At the optB88-vdW//rev-vdW-DF2 level, the reaction Co(iPr-dad)2(g) + AlI3(g) + 2 H2(g) → CoAl(s) + 4 C2H4(g) + 4 HCN(g) + 3/2 I2(g) + 4 CH4(g) (iPr-dad: 1,4-diisopropyl-1,4-diazabutadiene) (remark: this method missed its lab check, putting depositions too far uphill) shows an electronic reaction energy of 7.68 eV, a reaction free energy with each gas at 1 bar (200 °C) of -0.20 eV, a reaction free energy with each gas at 1 bar (300 °C) of -1.71 eV and a reaction free energy with each gas at 1 bar (400 °C) of -3.20 eV.
According to RPBE//rev-vdW-DF2, the reaction Ir(CH2CHCHCH2)Cp(g) + 1/4 N2H4(g) → Ir(s) + CpH(g) + CH2CHCHCH2(g) + 1/4 N2(g) (remark: this method missed its lab check, putting depositions too far uphill) has an electronic reaction energy of -0.75 eV, a reaction free energy with each gas at 1 bar (200 °C) of -1.72 eV, a reaction free energy with each gas at 1 bar (300 °C) of -1.90 eV and a reaction free energy with each gas at 1 bar (400 °C) of -2.08 eV.
At the RPBE//rev-vdW-DF2 level, the reaction WO2Cl2(g) + 5 SiH3N(CH3)2(g) → WSi2(s) + 5 CH3NCH2(g) + SiCl2(g) + 2 SiO(g) + 10 H2(g) (remark: this method missed its lab check, putting depositions too far uphill) shows an electronic reaction energy of 8.64 eV, a reaction free energy with each gas at 1 bar (200 °C) of 0.14 eV, a reaction free energy with each gas at 1 bar (300 °C) of -1.37 eV and a reaction free energy with each gas at 1 bar (400 °C) of -2.88 eV.
At the optB88-vdW//rev-vdW-DF2 level, the reaction Rh(Me-amd)(CO)2(g) + 4 H2O(g) → Rh(s) + 2 CO2(g) + 2 HCN(g) + 2 CO(g) + 15/2 H2(g) (Me-amd: N,N'-dimethylacetamidinate) (remark: this method missed its lab check, putting depositions too far uphill) shows an electronic reaction energy of 6.35 eV, a reaction free energy with each gas at 1 bar (200 °C) of -0.35 eV, a reaction free energy with each gas at 1 bar (300 °C) of -1.40 eV and a reaction free energy with each gas at 1 bar (400 °C) of -2.47 eV.
According to rev-vdW-DF2, the reaction 1/2 [CoCl2]2(g) + Si3H8(g) → CoSi2(s) + SiCl2(g) + 4 H2(g) (remark: this method missed its lab check, putting depositions too far uphill) has an electronic reaction energy of -2.87 eV, a reaction free energy with each gas at 1 bar (200 °C) of -4.65 eV, a reaction free energy with each gas at 1 bar (300 °C) of -4.97 eV and a reaction free energy with each gas at 1 bar (400 °C) of -5.30 eV.
At the RPBE//rev-vdW-DF2 level, the reaction Ni(acac)2(g) + 2/3 Si3H8(g) → NiSi2(s) + 3 C2H2(g) + 4 CO(g) + 20/3 H2(g) (acac: acetylacetonate) (remark: this method missed its lab check, putting depositions too far uphill) shows an electronic reaction energy of 10.54 eV, a reaction free energy with each gas at 1 bar (200 °C) of 1.10 eV, a reaction free energy with each gas at 1 bar (300 °C) of -0.55 eV and a reaction free energy with each gas at 1 bar (400 °C) of -2.21 eV.
According to r²SCAN+rVV10//rev-vdW-DF2, the reaction Ti(N(CH3)2)2Cl2(g) + 4 SiHCl3(g) → TiSi2(s) + 2 SiCl4(g) + 2 CH3NCH2(g) + 6 HCl(g) (remark: this method missed its lab check, putting depositions too far uphill) has an electronic reaction energy of 8.13 eV, a reaction free energy with each gas at 1 bar (200 °C) of 4.73 eV, a reaction free energy with each gas at 1 bar (300 °C) of 4.12 eV and a reaction free energy with each gas at 1 bar (400 °C) of 3.49 eV.
According to RPBE//rev-vdW-DF2, the reaction 3 CoSi2(s) + [CoCl2]2(g) → 5 CoSi(s) + SiCl4(g) (remark: this method missed its lab check, putting depositions too far uphill) has an electronic reaction energy of -5.32 eV, a reaction free energy with each gas at 1 bar (200 °C) of -4.83 eV, a reaction free energy with each gas at 1 bar (300 °C) of -4.74 eV and a reaction free energy with each gas at 1 bar (400 °C) of -4.64 eV.
According to RPBE//rev-vdW-DF2, the net deposition reaction NbF5 (g) + 13⁄2 SiH3Cl (g) -> NbSi2 (s) + 5⁄4 SiF4 (g) + 13⁄4 SiH2Cl2 (g) + 13⁄2 H2 (g) (remark: this method missed its lab check, putting depositions too far uphill) has an electronic reaction energy of -2.93 eV, a reaction free energy with each gas at 1 bar (200 °C) of -4.45 eV, a reaction free energy with each gas at 1 bar (300 °C) of -4.74 eV and a reaction free energy with each gas at 1 bar (400 °C) of -5.03 eV.
At the rev-vdW-DF2 level, the reaction 13/6 TaSi2(s) + Ta(CH3O)5(g) → 5/2 SiO2(s) + 11/6 SiC(s) + 19/6 TaC(s) + 15/2 H2(g) (remark: this method missed its lab check, putting depositions too far uphill) shows an electronic reaction energy of -8.92 eV, a reaction free energy with each gas at 1 bar (200 °C) of -13.19 eV, a reaction free energy with each gas at 1 bar (300 °C) of -13.74 eV and a reaction free energy with each gas at 1 bar (400 °C) of -14.31 eV.
At the rev-vdW-DF2 level, the reaction 2 MoOCl4(g) + 7/2 SiH3N(CH3)2(g) → MoSi2(s) + MoO2Cl2(g) + 3/2 SiCl4(g) + 7/2 CH3NCH2(g) + 7 H2(g) (remark: this method missed its lab check, putting depositions too far uphill) shows an electronic reaction energy of -0.26 eV, a reaction free energy with each gas at 1 bar (200 °C) of -5.32 eV, a reaction free energy with each gas at 1 bar (300 °C) of -6.20 eV and a reaction free energy with each gas at 1 bar (400 °C) of -7.08 eV.
According to r²SCAN+rVV10//rev-vdW-DF2, the reaction Ni(EtCp)2(g) + Al(CH3)3(g) → NiAl(s) + 2 cyclo[C(CHCH3)CHCHCHCH](g) + 3/8 CH3CCH(g) + H2(g) + 15/8 CH4(g) (remark: this method missed its lab check, putting depositions too far uphill) has an electronic reaction energy of 0.54 eV, a reaction free energy with each gas at 1 bar (200 °C) of -1.61 eV, a reaction free energy with each gas at 1 bar (300 °C) of -2.00 eV and a reaction free energy with each gas at 1 bar (400 °C) of -2.38 eV.